DFT results

[r2SCAN+D3(BJ)-ATM] (010)-oriented monoclinic Mg₂CdO₃ surface (Cc), 15.1 Å film: surface energy = 1.4 J/m2
[MACE-MPA-0 (machine-learned potential)] (100)-oriented orthorhombic Ag₄Al₃ surface (Immm), 7.6 Å film: surface energy = 0.9 J/m2
[LDA] (100)-oriented D0a NbPt₃ surface, 9.1 Å film (remark: doubtful: it includes the strain energy of another functional's geometry): surface energy = 2.3 J/m2
[MACE-MPA-0 (machine-learned potential)] (10-11)-oriented rhombohedral Ti₃In₂ surface (R-3m), 11.7 Å film: surface energy = 1.3 J/m2
[vdW-DF-cx] (11-20)-oriented trigonal YCuS₂ surface (P3m1), 5.8 Å film (remark: doubtful: it includes the strain energy of another functional's geometry): surface energy = 1.0 J/m2
[rev-vdW-DF2] Pd6ZnSi (I4/mmm), (100) surface, 10.1 Å film (remark: doubtful: it includes the strain energy of another functional's geometry): surface energy = 1.5 J/m2
[HSE03] (010)-oriented monoclinic Hf₂S₃ surface (C2/m), 5.3 Å film (remark: doubtful: it includes the strain energy of another functional's geometry): surface energy = 0.6 J/m2
[HSE06] Mg3NiIn3Ge2 (P-62m), (10-10) surface, 18.8 Å film (remark: doubtful: it includes the strain energy of another functional's geometry): surface energy = 0.6 J/m2